beta-silicon nitride, N vacancy, charge -2, spin 1/2, on the N site with 3 Si at a mean 1.74 Å, about Cs symmetry, nucleus: N with 3 Si at 1.71 to 1.81 Å, 3.79 Å from the atom with the most spin, mean of 2 alike / r²SCAN on HSE06 geometries (remark: in a test radical the isotropic part was over 25% off the all-electron value) / ¹⁴N Fermi contact hyperfine constant: 4.34 MHz / ¹⁴N dipolar HFCC A_dip (A∥ = A_iso + 2A_dip): 0.52 MHz